Computed values

Formula & System & Method & Remark & E$_B$(Ti 2p3/2) − E$_B$(substrate Ti 2p3/2) [eV] \\
\hline
bare C54-TiSi2(001) & surface Ti atom (bonded to 7 Si, and to Br of the adsorbate; level with the adsorbate-free surface's top heavy atom) beside adsorbed atomic Br, coverage 0.64 per nm² & RPBE ΔSCF on r2SCAN+rVV10 geometries & its lab check passed, but had no case like this; the thin slab distorts; the surface is metastable, as it has a lower form; includes a rearrangement of the slab; a bond of the surface opens & 0.60 \\
(001)-oriented anatase TiO$_2$ after surface hydroxylation (4.7 × 10¹⁴ terminal OH groups/cm²) & surface Ti atom (bonded to 6 O; 1.6 Å below the adsorbate-free surface's top heavy atom) beside intact adsorbed HfCl4, coverage 0.78 × 10¹⁴ cm⁻² & HSE06 ΔSCF on r2SCAN+rVV10 geometries & its lab check passed, but had no case like this; the real surface's full reconstruction is left out; less sure, as electrons probably drifted into a level that the hole pulls down; less sure for a transition metal in a compound & 0.23 \\